Computed values

When substitutional As on the Si site (AsSi) in MgCdSi2P4 [I-4] (Wyckoff position 2d (0, 0.5, 0.75), growth conditions most favorable for the defect) is calculated with r²SCAN with HSE06 band edges, the ΔH_f (E_F = E_VBM + E_g/2) is 1.09 eV.
When Mo on Ti's site in tetragonal BaTiO3 [P4mm] (in the growth that favours it most) is calculated with r²SCAN with HSE06 band edges (remark: further charges may be stable; By its imaginary polar vibration the perfect crystal would distort at 0 K, and these numbers are for the undistorted form), the ΔH_f (E_F = E_VBM + E_g/2) is -1.77 eV.
When K on Ba's site in BaAg2SnSe4 [I222] (in the growth that favours it most) is calculated with r²SCAN+rVV10 with HSE06 band edges (remark: Its formation energy is below zero at every Fermi level, so either the crystal takes up this defect in bulk, or a competing phase that would limit it isn't listed), the ΔH_f (E_F = E_VBM + E_g/2) is -0.69 eV.
We ran r²SCAN with HSE06 band edges on substitutional Si on the N site (SiN) in wurtzite GaN [P6_3mc] (Δμ at the growth limit of lowest defect ΔH_f) and found that its ΔH_f (E_F = E_VBM + E_g/2) is 6.15 eV.
When substitutional Ba on the K site (BaK) in cubic KY3F10 (Δμ at the growth limit of lowest defect ΔH_f) is calculated with r²SCAN with HSE06 band edges, the ΔH_f (E_F = E_VBM + E_g/2) is -2.86 eV.
We ran r²SCAN+rVV10 with HSE06 band edges on H at an interstitial site (H_i) in Cd2ZnTe2Se [Cmc2_1] (Δμ at the growth limit of lowest defect ΔH_f) and found that its ΔH_f (E_F = E_VBM + E_g/2) is 1.96 eV.
We ran r²SCAN with HSE06 band edges on substitutional Mg on the In site (MgIn) in In3GaO6 [Ia-3] (Δμ at the growth limit of lowest defect ΔH_f) (remark: further charges may be stable) and found that its ΔH_f (E_F = E_VBM + E_g/2) is 1.65 eV.
When a vacant B site (VB) in CaB2C2 [I4/mcm] (Δμ at the growth limit of lowest defect ΔH_f) is calculated with r²SCAN with HSE06 band edges (remark: further charges may be stable), the ΔH_f (E_F = E_VBM + E_g/2) is 3.12 eV.
We ran r²SCAN with HSE06 band edges on a vacant Ba site (VBa) in Ba2TiSi2O8 [P4bm] (Δμ at the growth limit of lowest defect ΔH_f) (remark: further charges may be stable) and found that its ΔH_f (E_F = E_VBM + E_g/2) is 1.78 eV.
When interstitial Se in Na2PtSe2 [Cmc21] (in the growth that favours it most) is calculated with r²SCAN with HSE06 band edges (remark: further charges may be stable), the ΔH_f (E_F = E_VBM + E_g/2) is 1.17 eV.
We ran r²SCAN with HSE06 band edges on interstitial P in In3GaP4 [P-43m] (in the growth that favours it most) and found that its ΔH_f (E_F = E_VBM + E_g/2) is 2.58 eV.
We ran r²SCAN with HSE06 band edges on substitutional Sr on the Ag site (SrAg) in wurtz-stannite AgCd2GaS4 (Δμ at the growth limit of lowest defect ΔH_f) (remark: further charges may be stable) and found that its ΔH_f (E_F = E_VBM + E_g/2) is 0.91 eV.